Computed values

With PET-MAD-S 1.6 (machine-learned potential), we obtain for HfNi4S4 (hafnium nickel sulfide) in I-42m, #121 (+0.5% equibiaxial strain in (110)) an energy relative to the unstrained cell of 0.335 meV/atom and a mean in-plane stress, positive in tension of 0.693 GPa.
Calculations on Al2TeS4 in C2/m, #12 (under +3% shear between [010] and [100]) with SevenNet-l3i5+D3(BJ) (machine-learned potential) (remark: doubtful: it relaxed to a cell whose proportions differ from the given one's by over 8%) yield an energy relative to the unstrained cell of 0.548 meV/atom and a shear stress of 0.257 GPa.
With SevenNet-l3i5 (machine-learned potential), we obtain for chalcopyrite AgInSe2 in I-42d (+2.4% uniaxial strain along [001]) an energy relative to the unstrained cell of 1.158 meV/atom and a uniaxial stress, positive in tension of 0.549 GPa.
Calculations on Co2PdSi2 (cobalt palladium silicide) in P4/mbm, #127 (+2.4% equibiaxial strain in (100)) with r2SCAN (remark: doubtful) yield an energy relative to the unstrained cell of 15.17 meV/atom.
Calculations on C6H6N2O4S in Cc (+0.75% shear strain between [001] and [010]) with rVV10 yield an energy relative to the unstrained cell of 0.006 meV/atom and a shear stress of 0.026 GPa.
With PET-MAD-S 1.6+D3(BJ) (machine-learned potential), we obtain for Sc3GaAl2N6 (scandium gallium aluminum nitride) in Cm, #8 (-1.6% [001] uniaxial strain) an energy relative to the unstrained cell of 2.566 meV/atom and a uniaxial stress, positive in tension of -4.224 GPa.
With PBEsol, we obtain for SrKCO3F in P-6m2, #187 (-3% equibiaxial strain in (0001)) an energy relative to the unstrained cell of 13.19 meV/atom and a mean in-plane stress, positive in tension of -4.418 GPa.
With PET-MAD-S 1.6 (machine-learned potential), we obtain for AgAlSe2 in P-4m2 (+3% biaxial strain in the (001) plane, other dimensions held) an energy relative to the unstrained cell of 15.32 meV/atom and a mean in-plane stress, positive in tension of 3.148 GPa.
Calculations on intermetallic LaY5Bi6 in C2/m, #12 (-1.6% [100] uniaxial strain) with PET-MAD-S 1.6 (machine-learned potential) yield an energy relative to the unstrained cell of 1.169 meV/atom and a uniaxial stress, positive in tension of -0.725 GPa.
With BKS (force field), we obtain for SiO2 in P6222 (+1.6% uniaxial strain along [0001]) an energy relative to the unstrained cell of 1.158 meV/atom and a uniaxial stress, positive in tension of 1.714 GPa.
Calculations on Sr2Pd4As3 in I-4m2 (-1% biaxial strain in the (001) plane) with PET-OMat-S (machine-learned potential) yield an energy relative to the unstrained cell of 1.271 meV/atom and a mean in-plane stress, positive in tension of -0.949 GPa.
Calculations on ordered Cd0.5Hg0.5S0.25Te0.75 in P3m1, #156 (+0.5% equibiaxial strain in (0001)) with rMS-RPBEl yield an energy relative to the unstrained cell of 0.249 meV/atom and a mean in-plane stress, positive in tension of 0.335 GPa.
With WC, we obtain for YLuN2 in P-3m1 (-1.2% biaxial strain in the (0001) plane) an energy relative to the unstrained cell of 5.107 meV/atom and a mean in-plane stress, positive in tension of -5.068 GPa.
Calculations on Ge3Si2C in P3m1, #156 (+1.5% [0001] uniaxial strain) with PET-OMAD-S (machine-learned potential) yield an energy relative to the unstrained cell of 2.550 meV/atom and a uniaxial stress, positive in tension of 2.925 GPa.
Calculations on 3R β-CuCNS (-1% equibiaxial strain in (10-10)) with r2SCAN yield an energy relative to the unstrained cell of 1.640 meV/atom and a mean in-plane stress, positive in tension of -1.361 GPa.
Calculations on GeSi6C in Amm2 (-1.5% uniaxial strain along [001]) with PET-MAD-S 1.6 (machine-learned potential) yield an energy relative to the unstrained cell of 1.511 meV/atom and a uniaxial stress, positive in tension of -1.826 GPa.
With GFN1-xTB (tight binding), we obtain for CoNiSi2 in Pmc21 (+1% biaxial strain in the (001) plane, other dimensions held) an energy relative to the unstrained cell of 2.145 meV/atom and a mean in-plane stress, positive in tension of 2.439 GPa.
Calculations on Ca3SiO in Imma, #74 (+1% [100] uniaxial strain) with PBEsol yield an energy relative to the unstrained cell of 0.698 meV/atom and a uniaxial stress, positive in tension of 1.207 GPa.
Calculations on a sheet of CdBr2 (cadmium bromide) (in-plane uniaxial ε = +1%, ⊥ shortest lattice translation) with PBEsol yield an energy relative to the unstrained cell of 0.294 meV/atom and a uniaxial stress, positive in tension of 0.253 N/m.
With Stillinger-Weber (force field), we obtain for ordered Cd0.875Hg0.125S0.875Se0.125 in R3m, #160 (+1% [0001] uniaxial strain) an energy relative to the unstrained cell of 0.808 meV/atom and a uniaxial stress, positive in tension of 1.033 GPa.
Calculations on intermetallic Pd5Cu4 in I4/mmm, #139 (+2% equibiaxial strain in (100)) with EAM (force field) yield an energy relative to the unstrained cell of 7.568 meV/atom and a mean in-plane stress, positive in tension of 4.418 GPa.
With MACE-MPA-0 (machine-learned potential), we obtain for NbTaSrBa3O9 in P3m1, #156 (+1% equibiaxial strain in (0001)) an energy relative to the unstrained cell of 1.697 meV/atom and a mean in-plane stress, positive in tension of 1.655 GPa.
Calculations on hexagonal close-packed Ti (-0.5% equibiaxial strain in (11-20)) with spline MEAM (force field) yield an energy relative to the unstrained cell of 0.466 meV/atom and a mean in-plane stress, positive in tension of -0.844 GPa.
Calculations on Zn2TiO4 in P4322 (+1.5% biaxial strain in the (001) plane) with PBEsol yield an energy relative to the unstrained cell of 2.564 meV/atom and a mean in-plane stress, positive in tension of 2.680 GPa.
With PET-OMAD-S (machine-learned potential), we obtain for ordered Ga2.5Al0.5NAs2 in Cm, #8 (+3% [001] uniaxial strain, lateral dimensions fixed) an energy relative to the unstrained cell of 7.555 meV/atom and a uniaxial stress, positive in tension of 4.375 GPa.
Calculations on intermetallic TiNb11 in Cmmm, #65 (-1% [100] uniaxial strain) with r2SCAN (remark: doubtful: the k-mesh, or the interpolation on it, may be too coarse) yield an energy relative to the unstrained cell of 0.644 meV/atom and a uniaxial stress, positive in tension of -0.876 GPa.
With PBEsol, we obtain for Sr4Te3 (strontium telluride) in R-3m, #166 (-2.4% [1-100] uniaxial strain) an energy relative to the unstrained cell of 2.522 meV/atom and a uniaxial stress, positive in tension of -0.837 GPa.
With CHGNet 0.3.0 (machine-learned potential), we obtain for AgGe2Te3 in C2/c, #15 (-2% equibiaxial strain in (010)) an energy relative to the unstrained cell of 1.888 meV/atom and a mean in-plane stress, positive in tension of -0.615 GPa.
Calculations on tetragonal perovskite TiBaO3 (-2.4% [110] uniaxial strain) with PBEsol yield an energy relative to the unstrained cell of 6.559 meV/atom and a uniaxial stress, positive in tension of -6.791 GPa.
Calculations on AcCd2BiO6 (actinium cadmium bismuth oxide) in R3, #146 (-2.4% equibiaxial strain in (0001)) with MACE-MPA-0 (machine-learned potential) yield an energy relative to the unstrained cell of 10.99 meV/atom and a mean in-plane stress, positive in tension of -4.672 GPa.
Calculations on intermetallic Ni3AuSn2 in P63/mmc, #194 (+0.75% equibiaxial strain in (0001)) with MACE-MPA-0 (machine-learned potential) yield an energy relative to the unstrained cell of 1.402 meV/atom and a mean in-plane stress, positive in tension of 1.732 GPa.
Calculations on hexagonal NiSrO3 in P63/mmc, #194 (-3% [1-100] uniaxial strain) with r2SCAN yield an energy relative to the unstrained cell of 5.972 meV/atom and a uniaxial stress, positive in tension of -5.459 GPa.